Compound, Space group, Case, Functional, Result
hexagonal tricopper phosphide, -, "substitutional silicon on the phosphorus site, site fraction 1/6", r2SCAN, substitution energy -0.16 eV
Pt7Ni4, P-1, -, MEAM (force field), lowest optical-branch frequency at the BZ center (negative for an imaginary mode) 75.00 cm⁻¹